DFT results

a-SiO₂ with an OH site density of 4.1 sites/nm², reaction APTES → C9H22NO3Si* + H* (by N-H scission, opening one of the surface's Si-O bonds; APTES = (3-aminopropyl)triethoxysilane), surface cell area 1.45 nm², p = 10 Pa / transition-state theory on rev-vdW-DF2//r²SCAN+rVV10 (remark: this method missed its lab check on sticking probabilities; a lower path may exist; one patch of a glass that a learned potential made; the product can fall back, so it assumes a further step that takes 1 s; the slab has a lower form; with estimated vibrations) / log10 of the site-normalized net reaction rate in s⁻¹ at 150 °C, with competing channels neglected -6.6 / log10 of the site-normalized net reaction rate in s⁻¹ at 250 °C, with competing channels neglected -7.7 / log10 of the site-normalized net reaction rate in s⁻¹ at 350 °C, with competing channels neglected -9.3 / log10 of the site-normalized net reaction rate in s⁻¹ at 450 °C, with competing channels neglected -10.5
bare (0001) face of ruthenium, reaction [C6H13S]* + HfCl4 → Cl* + [C6H13S]HfCl3 at a full inhibitor layer of hexanethiol (bound by HexSH → C6H13S* + ½ H2; 5.7 per nm²), surface cell area 1.57 nm², p = 10 Pa / transition-state theory on rev-vdW-DF2//r²SCAN+rVV10 (remark: not checked against measurements; from a constrained structure, not a true saddle; the separated products may be too high; the top may be a constrained point on the way into the layer; with estimated vibrations) / log10 of the site-normalized net reaction rate in s⁻¹ at 150 °C, with competing channels neglected -34.5 / log10 of the site-normalized net reaction rate in s⁻¹ at 250 °C, with competing channels neglected -28.0 / log10 of the site-normalized net reaction rate in s⁻¹ at 350 °C, with competing channels neglected -23.6